{"formula": "Sc4CoSe", "sg": "Pnma", "xc": "r2SCAN", "closest Sc–Co contact distance [Å]": 2.59, "closest Sc–Se contact distance [Å]": 2.84}
{"formula": "ScTi2Ta", "sg": "P4/mmm, tetragonal", "xc": "r2SCAN", "closest Ti–Ta contact distance [Å]": 2.80, "closest Sc–Ti contact distance [Å]": 3.08}
{"formula": "C6H6ClNO2", "sg": "P2_1/m, monoclinic", "xc": "r2SCAN+rVV10", "closest H–N contact distance [Å]": 1.03, "closest H–O contact distance [Å]": 1.03, "closest C–H contact distance [Å]": 1.08, "closest C–O contact distance [Å]": 1.22, "shortest C–C distance [Å]": 1.38, "closest H–Cl contact distance [Å]": 1.88}
{"formula": "CaAg2In3", "sg": "Immm, orthorhombic", "xc": "r2SCAN", "shortest Ag–Ag distance [Å]": 2.73, "closest Ag–In contact distance [Å]": 2.76, "closest Ca–Ag contact distance [Å]": 3.23}